First-principles data

Measurements on CaO (Fm-3m) find a band gap of 7.09 eV (rock-salt). When B1 calcium oxide is calculated with LDA, the calculated E$_g$ is 3.46 eV.